formula, system, method, remark, result
amorphous Ga2O3, "reaction Ga-O + HF → Ga-F + H-O of one molecule with one Ga-O bond, at one 1.79 Å bond picked for a low transition state, with the attacked Ga bonded to 4 O, and the leaving O to 2 Ga at an angle of 103° to the bond, with the molecule beside it, before it reacts", r²SCAN+rVV10, a learned potential made the glass, interatomic distance from the attacked Ga center to the leaving-group O 1.82 Å; separation between the Ga under attack and the incoming molecule's F 2.98 Å; interatomic distance between the reacting molecule's F and the migrating H 1.01 Å; distance between the leaving-group oxygen and the transferring hydrogen 1.45 Å
InGaZnO₄ glass, "reaction Ga-O + H2O → Ga-OH + H-O of one molecule with one Ga-O bond, at one 1.84 Å bond picked for a low transition state and for a low product, with the attacked Ga bonded to 4 O, and the leaving O to 2 Ga and 1 Zn at angles of 111° and 123° to the bond, in the product", r²SCAN+rVV10, a learned potential made the glass; other bonds change too; the molecule splits at another bond first; the attacked bond doesn't fully break, interatomic distance from the attacked Ga center to the leaving-group O 1.93 Å; separation between the Ga under attack and the incoming molecule's O 1.98 Å; interatomic distance between the reacting molecule's O and the migrating H 2.20 Å; distance between the leaving-group oxygen and the transferring hydrogen 0.97 Å